First-principles data

With r2SCAN meta-GGA, we obtain for Li2EuPb (space group Fm-3m) a bulk modulus of 32 GPa. Calculations on Rb2NaYF6 (space group Fm-3m) with DFT (PBE) yield a bulk modulus of 33 GPa. Calculations on Li4ZnN2 (space group Immm) (no spin) with r2SCAN meta-GGA yield a bulk modulus of 50 GPa. With r2SCAN meta-GGA, we obtain for Gd2Rh6B (space group R3m) a bulk modulus of 180 GPa. Calculations on SrRh2P2 (space group I4/mmm) with r2SCAN meta-GGA yield a bulk modulus of 94 GPa. With r2SCAN meta-GGA, we obtain for LuAgCd (space group P-62m) a bulk modulus of 79 GPa. Calculations on CoPd5P (space group P4/mmm) with r2SCAN meta-GGA yield a bulk modulus of 179 GPa. With r2SCAN+rVV10, we obtain for Sr2Zn3As2O2 (space group I4/mmm) a bulk modulus of 78 GPa.